AlHfPtPd (F-43m) was studied in DFT (PBEsol), where its lowest ω_opt(Γ) (< 0 if imaginary) equals 61.63 cm-1. Within r2SCAN+D3(BJ)-ATM, trigonal Mg1 S4 Se2 Zn5 (No. 156) (+1% biaxial strain parallel to (0001)) is found to have a relative permittivity εr (electronic contribution, averaged over directions) of 5.382, a n_avg (long-wavelength limit, mean over directions) of 2.320 and a birefringence Δn (ne − no) of -0.019. Within DFT (r2SCAN), ZrAl3-type Pd3In (No. 139) (+1% biaxial strain parallel to (100)) (remark: without LO-TO splitting) is found to have a highest phonon wavenumber at q = 0 (without LO–TO splitting) of 196 cm-1. Within evGW0@PBEsol, MgZnS2 (R-3m) is found to have a calculated bandgap energy of 3.49 eV. Within DFT (r2SCAN), MnFeF6 (R-3) (remark: not the ground state) is found to have a lowest ω_opt(Γ) (< 0 if imaginary) of -648.8 cm-1. Within LAK, LiZrPtGa (F-43m) is found to have a calculated bandgap energy of 1.52 eV. ZrTiMnPd (P4mm) was studied in hybrid DFT (HSE06), where its volume per atom equals 15.7 Å³ per atom. Within DFT (PBEsol), monoclinic Ga1 N2 Sc1 (No. 12) is found to have a lowest ω_opt(Γ) (< 0 if imaginary) of 81.37 cm-1.